Simulation summary

crystal; symmetry; case; method; remark; defect formation energy [eV]
RhRu5; C2/m, no. 12; neutral ruthenium vacancy (site 3 of 5), 36-atom supercell, Rh-rich conditions; hybrid DFT (HSE06); doubtful: it includes the strain energy of another functional's geometry; 2.8